DFT-LDA predicts that a (11-20)-oriented RuIr surface [#166] (film 5.4 angstroms in thickness) has a density of states N(E) averaged over approximately EF ± 0.2 eV of 1.228 states/eV per atom.

r2SCAN meta-GGA predicts that a (010)-oriented Ta₆CN₅ surface [#38] (film 13.7 angstroms in thickness) has a density of states N(E) averaged over approximately EF ± 0.2 eV of 0.249 states/eV per atom.

PW91 predicts that the (100) surface of Ni3Fe [I4/mmm] (7.0 Å film) has a density of states N(E) averaged over approximately EF ± 0.2 eV of 1.100 states/eV per atom, a spin polarization near EF of -65.12 % and a largest local spin magnetic moment μ_spin of 3.050 Bohr magnetons.

DFT (PBEsol) predicts that a (11-20)-oriented TaNbC₂ surface [#166] (film 7.9 angstroms in thickness) has a density of states N(E) averaged over approximately EF ± 0.2 eV of 0.492 states/eV per atom.